{"compound": "InSH", "space_group": "Pm", "method": "SCAN+rVV10", "mean electron effective mass [electron masses]": 0.32}
{"compound": "Li2TaNbO6", "space_group": "Imm2", "method": "mBEEF", "mean electron effective mass [electron masses]": 0.59}
{"compound": "HfZr3S6Se2", "space_group": "P3m1", "method": "optB88-vdW", "remark": "doubtful: the gap is so narrow that the bands may be inverted", "mean electron effective mass [electron masses]": 0.74}
{"compound": "ScIn2BN4", "space_group": "R3m", "method": "PBEsol", "mean electron effective mass [electron masses]": 0.13}
{"compound": "Zr2GeSiO8", "space_group": "I-4", "method": "PBEsol", "mean electron effective mass [electron masses]": 1.60}
{"compound": "CaMgTi4O10", "space_group": "Amm2", "system": "+1% uniaxial strain along [001], other dimensions held", "method": "PBEsol", "remark": "doubtful", "mean electron effective mass [electron masses]": 1.26}
{"compound": "C5FeSe5", "space_group": "C2/c", "method": "HSE06", "mean electron effective mass [electron masses]": 2.83}
{"compound": "C2Cl3N", "space_group": "P2_1/c", "system": "pressure: 1.5 GPa", "method": "LDA", "mean electron effective mass [electron masses]": 1.25}
{"compound": "HgMg3S3Te", "space_group": "R3m", "method": "r²SCAN", "mean electron effective mass [electron masses]": 0.17}
{"compound": "C6F6", "space_group": "P21/c", "method": "r2SCAN+D3(BJ)", "mean electron effective mass [electron masses]": 0.68}
{"compound": "C6H6GaIO2", "space_group": "P-1", "method": "HSE03", "mean electron effective mass [electron masses]": 2.62}
{"compound": "Rb4In4As3P", "space_group": "P1", "system": "on the lattice of K4In4As3P", "method": "r2SCAN+SOC", "remark": "doubtful", "mean electron effective mass [electron masses]": 0.36}
{"compound": "LaSH", "space_group": "P-6m2", "system": "pressure: 3 GPa", "method": "PBEsol+D3(BJ)", "mean electron effective mass [electron masses]": 0.36}
{"compound": "AsS3F", "space_group": "Pc", "system": "keeping the PS3F lattice", "method": "HSE06+D3", "mean electron effective mass [electron masses]": 1.02}
{"compound": "C6Al2Cl10N2S4", "space_group": "P-1", "system": "+1% uniaxial strain along [001]", "method": "LDA", "remark": "doubtful", "mean electron effective mass [electron masses]": 2.26}
{"compound": "Ga5Al3TeSe7", "space_group": "P3m1", "system": "ε_biax = -0.75% in the (0001) plane", "method": "SCAN", "mean electron effective mass [electron masses]": 0.56}